At the r²SCAN+rVV10//rev-vdW-DF2 level, the sublimation 1/2 In2(C8H15N2)2(Et)4(s) → InC12H25N2(g) (C8H15N2 has SMILES CCC(C)N=C1CCC[N-]1) (hypothetical P21/c molecular crystal with 2 formula units in the primitive cell, packing taken from the Al analog) (remark: the same calculation in rev-vdW-DF2 missed its lab check on differences between like compounds; the real compound may be bridged, and far less volatile) shows an energy of sublimation in the static-lattice approximation of 126.9 kJ mol⁻¹ and a sublimation enthalpy at 298 K, estimated as the static lattice energy magnitude minus 2RT of 121.9 kJ mol⁻¹.
According to r²SCAN-D4//rev-vdW-DF2, Pt₂(CO)₂Cl₄ sublimation (molecular crystal, SG P42/m, 2 f.u./primitive cell) (remark: the same calculation in rev-vdW-DF2 missed its lab check on differences between like compounds) has an energy of sublimation in the static-lattice approximation of 79.7 kJ mol⁻¹, an enthalpy of sublimation at 298 K of 74.9 kJ mol⁻¹ and a change in D4 dispersion energy on sublimation (static, gas minus crystal) of 59.1 kJ mol⁻¹.
At the PBE0-D4//rev-vdW-DF2 level, solid Gd(thd)3(C7H10N2) (C7H10N2 has SMILES CN(C)c1ccncc1) (molecular crystal, sp. gr. P21, primitive cell with 2 formula units, hypothetical packing borrowed from the Tb analogue) (remark: the same calculation in rev-vdW-DF2 missed its lab check on differences between like compounds) shows an energy of sublimation in the static-lattice approximation of 175.5 kJ mol⁻¹, a sublimation enthalpy at 298 K, estimated as the static lattice energy magnitude minus 2RT of 170.5 kJ mol⁻¹ and a change in D4 dispersion energy on sublimation (static, gas minus crystal) of 225.5 kJ mol⁻¹.
According to rev-vdW-DF2, solid Rh(C12H21Si)(C5H11Si)2 (C12H21Si has SMILES Cc1c(C)c([Si](C)(C)C)[c-](C)c1C, C5H11Si has SMILES [CH-]=C[Si](C)(C)C) (molecular crystal, space group P212121, 4 formula units per primitive cell) (remark: this method missed its lab check on differences between like compounds; this functional's sublimation energies depend on the pseudopotentials) has an energy of sublimation in the static-lattice approximation of 134.0 kJ mol⁻¹, a sublimation enthalpy at 298 K, estimated as the static lattice energy magnitude minus 2RT of 129.0 kJ mol⁻¹, an E_coh (relative to isolated molecules at the in-crystal geometry) of 151.8 kJ mol⁻¹ and an energy change upon gas-phase geometry optimization of a molecule extracted from the crystal of -17.8 kJ mol⁻¹.
At the r²SCAN+rVV10//rev-vdW-DF2 level, solid Os(C10H16)(cod) (C10H16 has SMILES C=C[CH-]CCC(C)=C([CH2-])C) (molecular crystal, space group Pbca, 8 formula units per primitive cell, hypothetical packing copied from the Ru analogue) (remark: the same calculation in rev-vdW-DF2 missed its lab check on differences between like compounds) shows an energy of sublimation in the static-lattice approximation of 123.2 kJ mol⁻¹ and a sublimation enthalpy at 298 K, estimated as the static lattice energy magnitude minus 2RT of 118.3 kJ mol⁻¹.
According to r²SCAN+rVV10//rev-vdW-DF2, the sublimation Mg2(NiPr2)2(tBu)2(s) → Mg2(NiPr2)2(tBu)2(g) (molecular crystal, SG P21/c, 4 f.u./primitive cell) (remark: the same calculation in rev-vdW-DF2 missed its lab check on differences between like compounds) has an energy of sublimation in the static-lattice approximation of 140.3 kJ mol⁻¹ and a sublimation enthalpy at 298 K, estimated as the static lattice energy magnitude minus 2RT of 135.3 kJ mol⁻¹.
According to rev-vdW-DF2, solid Co(C17H23)2 (C17H23 has SMILES CC(C)(C)c1c[c-](C(C)(C)C)c2ccccc12) (molecular crystal, SG P21/c, 4 f.u./primitive cell) (remark: this method missed its lab check on differences between like compounds; this functional's sublimation energies depend on the pseudopotentials) has an energy of sublimation in the static-lattice approximation of 155.5 kJ mol⁻¹, a sublimation enthalpy at 298 K, estimated as the static lattice energy magnitude minus 2RT of 150.6 kJ mol⁻¹, an E_coh (relative to isolated molecules at the in-crystal geometry) of 161.3 kJ mol⁻¹ and an energy change upon gas-phase geometry optimization of a molecule extracted from the crystal of -5.8 kJ mol⁻¹.
According to rev-vdW-DF2, the sublimation Mg2(C8H17N2)4(s) → Mg2(C8H17N2)4(g) (C8H17N2 has SMILES CC[N-]C(C)=NC(C)(C)C) (molecular crystal, SG P21/c, 4 f.u./primitive cell, disordered structure treated as ordered) (remark: this method missed its lab check on differences between like compounds; this functional's sublimation energies depend on the pseudopotentials) has an energy of sublimation in the static-lattice approximation of 174.3 kJ mol⁻¹, a sublimation enthalpy at 298 K, estimated as the static lattice energy magnitude minus 2RT of 169.4 kJ mol⁻¹, an E_coh (relative to isolated molecules at the in-crystal geometry) of 184.8 kJ mol⁻¹ and an energy change upon gas-phase geometry optimization of a molecule extracted from the crystal of -10.5 kJ mol⁻¹.
According to rev-vdW-DF2, the sublimation 1/2 Ga2(CH2SiMe3)4(OSiMe3)2(s) → GaC11H31OSi3(g) (CH2SiMe3 has SMILES C[Si](C)(C)[CH2-]) (hypothetical P1̄ molecular crystal with 2 formula units in the primitive cell, packing taken from the In analog) (remark: this method missed its lab check on differences between like compounds; this functional's sublimation energies depend on the pseudopotentials) has an energy of sublimation in the static-lattice approximation of 158.2 kJ mol⁻¹ and a sublimation enthalpy at 298 K, estimated as the static lattice energy magnitude minus 2RT of 153.2 kJ mol⁻¹.
At the PBE0-D4//rev-vdW-DF2 level, solid Ru(C5Me5)(CO)2Cl (molecular crystal, space group P-1, 2 formula units per primitive cell, an ordered model of a disordered crystal) (remark: the same calculation in rev-vdW-DF2 missed its lab check on differences between like compounds) shows an energy of sublimation in the static-lattice approximation of 101.2 kJ mol⁻¹, an enthalpy of sublimation at 298 K of 96.1 kJ mol⁻¹ and a change in D4 dispersion energy on sublimation (static, gas minus crystal) of 94.5 kJ mol⁻¹.
According to r²SCAN+rVV10//rev-vdW-DF2, solid Zn(C8H14NO)2 (C8H14NO has SMILES CC([O-])=CC(C)=NC(C)C) (molecular crystal, space group Iba2, 4 formula units per primitive cell) (remark: the same calculation in rev-vdW-DF2 missed its lab check on differences between like compounds) has an energy of sublimation in the static-lattice approximation of 146.1 kJ mol⁻¹ and an enthalpy of sublimation at 298 K of 141.1 kJ mol⁻¹.
According to rev-vdW-DF2, solid Bi(C9H18NSe2)3 (C9H18NSe2 has SMILES CCCCN(CCCC)C(=[Se])[Se-]) (molecular crystal, SG P1̄, 4 f.u./primitive cell, disordered structure treated as ordered) (remark: this method missed its lab check on differences between like compounds; this functional's sublimation energies depend on the pseudopotentials) has an energy of sublimation in the static-lattice approximation of 278.7 kJ mol⁻¹, a sublimation enthalpy at 298 K, estimated as the static lattice energy magnitude minus 2RT of 273.8 kJ mol⁻¹, an E_coh (relative to isolated molecules at the in-crystal geometry) of 318.0 kJ mol⁻¹ and an energy change upon gas-phase geometry optimization of a molecule extracted from the crystal of -39.3 kJ mol⁻¹.
According to r²SCAN-D4//rev-vdW-DF2, solid Pb(C15H27Si)2 (C15H27Si has SMILES Cc1c(C)c([Si](C)(C)C(C)(C)C)[c-](C)c1C) (molecular crystal, space group P21/c, 2 formula units per primitive cell, an ordered model of a disordered crystal) (remark: the same calculation in rev-vdW-DF2 missed its lab check on differences between like compounds) has an energy of sublimation in the static-lattice approximation of 143.8 kJ mol⁻¹, a sublimation enthalpy at 298 K, estimated as the static lattice energy magnitude minus 2RT of 138.9 kJ mol⁻¹ and a change in D4 dispersion energy on sublimation (static, gas minus crystal) of 105.6 kJ mol⁻¹.
According to PBE0-D4//rev-vdW-DF2, the sublimation Hf2(C8H14NO2)2(OiPr)6(s) → Hf2(C8H14NO2)2(OiPr)6(g) (C8H14NO2 has SMILES COCCN=C(C)C=C(C)[O-]) (molecular crystal, P1̄, Z = 1 per primitive cell, hypothetical packing taken from the Zr analogue) (remark: the same calculation in rev-vdW-DF2 missed its lab check on differences between like compounds) has an energy of sublimation in the static-lattice approximation of 153.6 kJ mol⁻¹, an enthalpy of sublimation at 298 K of 150.8 kJ mol⁻¹ and a change in D4 dispersion energy on sublimation (static, gas minus crystal) of 196.8 kJ mol⁻¹.
According to r²SCAN-D4//rev-vdW-DF2, solid Pr(C13H23)3 (C13H23 has SMILES C=C(C=C([CH2-])C(C)(C)C)C(C)(C)C) (molecular crystal, space group P-1, 2 formula units per primitive cell) (remark: the same calculation in rev-vdW-DF2 missed its lab check on differences between like compounds) has an energy of sublimation in the static-lattice approximation of 145.0 kJ mol⁻¹, a sublimation enthalpy at 298 K, estimated as the static lattice energy magnitude minus 2RT of 140.1 kJ mol⁻¹ and a change in D4 dispersion energy on sublimation (static, gas minus crystal) of 111.3 kJ mol⁻¹.
At the PBE0-D4//rev-vdW-DF2 level, solid Al(hmds)2(C7H13N)H (C7H13N has SMILES C1CN2CCC1CC2) (hypothetical P1̄ molecular crystal with 2 formula units in the primitive cell, packing taken from the Ga analog) (remark: the same calculation in rev-vdW-DF2 missed its lab check on differences between like compounds) shows an energy of sublimation in the static-lattice approximation of 125.9 kJ mol⁻¹, an enthalpy of sublimation at 298 K of 123.4 kJ mol⁻¹ and a change in D4 dispersion energy on sublimation (static, gas minus crystal) of 137.9 kJ mol⁻¹.
According to PBE0-D4//rev-vdW-DF2, solid Ca(C9H23N3)(C2H12B2N)2 (C9H23N3 has SMILES CN(C)CCN(C)CCN(C)C, C2H12B2N has SMILES [BH3-][N+]([BH3-])(C)C) (hypothetical P21/c molecular crystal with 4 formula units in the primitive cell, packing taken from the Ba analog) (remark: the same calculation in rev-vdW-DF2 missed its lab check on differences between like compounds) has an energy of sublimation in the static-lattice approximation of 130.1 kJ mol⁻¹, a sublimation enthalpy at 298 K, estimated as the static lattice energy magnitude minus 2RT of 125.1 kJ mol⁻¹ and a change in D4 dispersion energy on sublimation (static, gas minus crystal) of 127.5 kJ mol⁻¹.
At the r²SCAN-D4//rev-vdW-DF2 level, solid C3H9B3Cl9N3Si3 (SMILES Cl[Si](Cl)(Cl)CB1NB(C[Si](Cl)(Cl)Cl)NB(C[Si](Cl)(Cl)Cl)N1) (molecular crystal, space group R3c, 2 formula units per primitive cell) (remark: the same calculation in rev-vdW-DF2 missed its lab check on differences between like compounds) shows an energy of sublimation in the static-lattice approximation of 138.3 kJ mol⁻¹, an enthalpy of sublimation at 298 K of 134.0 kJ mol⁻¹ and a change in D4 dispersion energy on sublimation (static, gas minus crystal) of 85.8 kJ mol⁻¹.
At the PBE0-D4//rev-vdW-DF2 level, the sublimation Al2(C9H14N2)2(Me)2(s) → Al2(C9H14N2)2(Me)2(g) (C9H14N2 has SMILES CC(C)(C)[N-]Cc1ccc[n-]1) (molecular crystal, SG C2/c, 4 f.u./primitive cell) (remark: the same calculation in rev-vdW-DF2 missed its lab check on differences between like compounds) shows an energy of sublimation in the static-lattice approximation of 141.6 kJ mol⁻¹, a sublimation enthalpy at 298 K, estimated as the static lattice energy magnitude minus 2RT of 136.6 kJ mol⁻¹ and a change in D4 dispersion energy on sublimation (static, gas minus crystal) of 135.9 kJ mol⁻¹.
According to r²SCAN-D4//rev-vdW-DF2, solid C4HF10Sb (SMILES FC(F)(F)[C](F)(F)[SbH][C](F)(F)C(F)(F)F) (molecular crystal, SG P21/c, 4 f.u./primitive cell, disordered structure treated as ordered) (remark: the same calculation in rev-vdW-DF2 missed its lab check on differences between like compounds) has an energy of sublimation in the static-lattice approximation of 60.4 kJ mol⁻¹, an enthalpy of sublimation at 298 K of 55.6 kJ mol⁻¹ and a change in D4 dispersion energy on sublimation (static, gas minus crystal) of 35.3 kJ mol⁻¹.
At the PBE0-D4//rev-vdW-DF2 level, CdBr₂ sublimation (2-formula-unit primitive cell of the layered P63mc crystal) (remark: the same calculation in rev-vdW-DF2 missed its lab check on differences between like compounds) shows an energy of sublimation in the static-lattice approximation of 171.3 kJ mol⁻¹, an enthalpy of sublimation at 298 K of 167.8 kJ mol⁻¹ and a change in D4 dispersion energy on sublimation (static, gas minus crystal) of 70.2 kJ mol⁻¹.
At the r²SCAN+rVV10//rev-vdW-DF2 level, solid Ta(C5H15N2Si)2(NHtBu)(NtBu) (C5H15N2Si has SMILES CN(C)[N-][Si](C)(C)C) (P21/c molecular crystal, 4 f.u. per primitive unit cell, hypothetical packing using the Nb analogue as template, disorder reduced to one ordered configuration) (remark: the same calculation in rev-vdW-DF2 missed its lab check on differences between like compounds) shows an energy of sublimation in the static-lattice approximation of 135.7 kJ mol⁻¹ and a sublimation enthalpy at 298 K, estimated as the static lattice energy magnitude minus 2RT of 130.8 kJ mol⁻¹.
According to rev-vdW-DF2, solid Re(Et)O3 (molecular crystal, SG P21/c, 4 f.u./primitive cell) (remark: this method missed its lab check on differences between like compounds; this functional's sublimation energies depend on the pseudopotentials) has an energy of sublimation in the static-lattice approximation of 69.6 kJ mol⁻¹, an enthalpy of sublimation at 298 K of 65.3 kJ mol⁻¹, an E_coh (relative to isolated molecules at the in-crystal geometry) of 70.3 kJ mol⁻¹ and an energy change upon gas-phase geometry optimization of a molecule extracted from the crystal of -0.7 kJ mol⁻¹.
According to PBE0-D4//rev-vdW-DF2, the sublimation Ga2(C2H6NO)2(Et)4(s) → Ga2(C2H6NO)2(Et)4(g) (C2H6NO has SMILES NCC[O-]) (hypothetical P21/c molecular crystal with 2 formula units in the primitive cell, packing taken from the Al analog) (remark: the same calculation in rev-vdW-DF2 missed its lab check on differences between like compounds; the molecule's bonding changes as it leaves the crystal) has an energy of sublimation in the static-lattice approximation of 116.3 kJ mol⁻¹, an enthalpy of sublimation at 298 K of 112.1 kJ mol⁻¹ and a change in D4 dispersion energy on sublimation (static, gas minus crystal) of 115.3 kJ mol⁻¹.
At the r²SCAN-D4//rev-vdW-DF2 level, solid Eu(C4H14NSi2)3(thf)2 (C4H14NSi2 has SMILES C[SiH](C)[N-][SiH](C)C) (molecular crystal, space group P21/c, 4 formula units per primitive cell) (remark: the same calculation in rev-vdW-DF2 missed its lab check on differences between like compounds) shows an energy of sublimation in the static-lattice approximation of 149.1 kJ mol⁻¹, a sublimation enthalpy at 298 K, estimated as the static lattice energy magnitude minus 2RT of 144.1 kJ mol⁻¹ and a change in D4 dispersion energy on sublimation (static, gas minus crystal) of 107.4 kJ mol⁻¹.
At the r²SCAN-D4//rev-vdW-DF2 level, the sublimation 1/2 Ti2(thd)2(OiPr)6(s) → TiC20H40O5(g) (P1̄ molecular solid, Z(prim) = 1, packing assumed isostructural with the Hf analogue (hypothetical), ordered approximant of a disordered structure) (remark: the same calculation in rev-vdW-DF2 missed its lab check on differences between like compounds) shows an energy of sublimation in the static-lattice approximation of 151.9 kJ mol⁻¹ and an enthalpy of sublimation at 298 K of 148.0 kJ mol⁻¹.
According to rev-vdW-DF2, solid Ta(C5H7N2)5 (C5H7N2 has SMILES Cc1cc(C)[n-]n1) (molecular crystal, SG P21/c, 4 f.u./primitive cell) (remark: this method missed its lab check on differences between like compounds; this functional's sublimation energies depend on the pseudopotentials) has an energy of sublimation in the static-lattice approximation of 163.1 kJ mol⁻¹, a sublimation enthalpy at 298 K, estimated as the static lattice energy magnitude minus 2RT of 158.1 kJ mol⁻¹, an E_coh (relative to isolated molecules at the in-crystal geometry) of 177.2 kJ mol⁻¹ and an energy change upon gas-phase geometry optimization of a molecule extracted from the crystal of -14.2 kJ mol⁻¹.
According to rev-vdW-DF2, solid V(S2CNEt2)3 (molecular crystal, SG P21/c, 4 f.u./primitive cell) (remark: this method missed its lab check on differences between like compounds; this functional's sublimation energies depend on the pseudopotentials) has an energy of sublimation in the static-lattice approximation of 207.4 kJ mol⁻¹, a sublimation enthalpy at 298 K, estimated as the static lattice energy magnitude minus 2RT of 202.4 kJ mol⁻¹, an E_coh (relative to isolated molecules at the in-crystal geometry) of 223.5 kJ mol⁻¹ and an energy change upon gas-phase geometry optimization of a molecule extracted from the crystal of -16.1 kJ mol⁻¹.
At the r²SCAN+rVV10//rev-vdW-DF2 level, solid Zn(C17H32N3)2 (C17H32N3 has SMILES CCN(CC)C(=NC1CCCCC1)[N-]C1CCCCC1) (molecular crystal, SG P21/c, 4 f.u./primitive cell) (remark: the same calculation in rev-vdW-DF2 missed its lab check on differences between like compounds) shows an energy of sublimation in the static-lattice approximation of 205.5 kJ mol⁻¹ and a sublimation enthalpy at 298 K, estimated as the static lattice energy magnitude minus 2RT of 200.5 kJ mol⁻¹.
At the r²SCAN+rVV10//rev-vdW-DF2 level, solid Zr(C12H24N3)2Cl2 (C12H24N3 has SMILES CC(C)N=C([N-]C(C)C)N1CCCCC1) (hypothetical P1̄ molecular crystal with 2 formula units in the primitive cell, packing taken from the Ti analog) (remark: the same calculation in rev-vdW-DF2 missed its lab check on differences between like compounds) shows an energy of sublimation in the static-lattice approximation of 188.2 kJ mol⁻¹ and a sublimation enthalpy at 298 K, estimated as the static lattice energy magnitude minus 2RT of 183.2 kJ mol⁻¹.
At the r²SCAN+rVV10//rev-vdW-DF2 level, the sublimation 1/2 Ti2(C7H17N2O)2(OiPr)6(s) → TiC16H38N2O4(g) (C7H17N2O has SMILES CN(C)CC([O-])CN(C)C) (C2/c molecular crystal, 4 f.u. per primitive unit cell, hypothetical packing using the Zr analogue as template, disorder reduced to one ordered configuration) (remark: the same calculation in rev-vdW-DF2 missed its lab check on differences between like compounds; the molecule's bonding changes as it leaves the crystal) shows an energy of sublimation in the static-lattice approximation of 118.6 kJ mol⁻¹ and a sublimation enthalpy at 298 K, estimated as the static lattice energy magnitude minus 2RT of 113.7 kJ mol⁻¹.
At the rev-vdW-DF2 level, the sublimation Ga2(NHtBu)2(NMe2)4(s) → Ga2(NHtBu)2(NMe2)4(g) (hypothetical P21/c molecular crystal with 2 formula units in the primitive cell, packing taken from the Al analog) (remark: this method missed its lab check on differences between like compounds; this functional's sublimation energies depend on the pseudopotentials) shows an energy of sublimation in the static-lattice approximation of 138.1 kJ mol⁻¹, a sublimation enthalpy at 298 K, estimated as the static lattice energy magnitude minus 2RT of 133.1 kJ mol⁻¹, an E_coh (relative to isolated molecules at the in-crystal geometry) of 139.4 kJ mol⁻¹ and an energy change upon gas-phase geometry optimization of a molecule extracted from the crystal of -1.3 kJ mol⁻¹.